First-principles data

Ta₃Sn (P4/nmm, tetragonal)
functional: DFT (r2SCAN)
bulk modulus K: 166 GPa

TbNiSiH₂ (P6₃/mmc, hexagonal)
functional: DFT (r2SCAN)
bulk modulus K: 121 GPa

PdSc₄Ge₃O₁₄ (R3̄m, rhombohedral)
functional: DFT (r2SCAN)
bulk modulus K: 229 GPa

Na₄Li₃Ba₈AgTe₈F₈ (P4̄2m, tetragonal)
functional: r2SCAN+rVV10
bulk modulus K: 39 GPa